DFT results

Within r²SCAN+rVV10, the band of the Si-O stretch of OH bonded to Si (mixed with the bend of OH bonded to Si; motion of the slab's own bonds; 8 modes per cell) at the reacting site before the step O-H* + SiMe3Cl → O-SiMe2Cl* + CH4 on (101) surface of α-cristobalite SiO$_{2}$ with 4.9 Q³ silanols/nm² (1.6 nm² cell) (remark: not checked against measurements) is found to have an IR intensity per cell from the dynamic dipole normal to the surface of 620 km/mol.
Within DFT (PBEsol), the band of the C-C stretch of CH bonded to two C (mixed with the bend of CH bonded to two C; the highest in wavenumber of 4 such; 2 modes per cell) at the reacting site after the step Si-H* + SiPh(OMe)3 → Si-SiPh(OMe)2* + MeOH on Si(100)-(2×1):H with one H bonded to each Si of every dimer (1.2 nm² cell) (remark: not checked against measurements; the product may have lower forms) is found to have an IR intensity per cell from the dynamic dipole normal to the surface of 0.5 km/mol.